Compound; Symmetry; Method; V/N [Å³ per atom]
Ni4Sn3Sb9; #8; r2SCAN; 23.9
Pt2Nb7N6; #160; r2SCAN; 11.9
CaHf15O31; #1; r2SCAN; 12.0
Cu2MoTe4; #121; r²SCANh; 29.1